DFT results

At the PBEsol level, TlNa2Bi (Pmmn) shows a shear modulus (VRH average) of 16.67 GPa, an E_VRH of 40.76 GPa, a polycrystalline Poisson's ratio ν (Hill average) of 0.223, a longitudinal wave speed c_L in a polycrystal of 2.595 km/s and a polycrystalline transverse sound velocity of 1.550 km/s.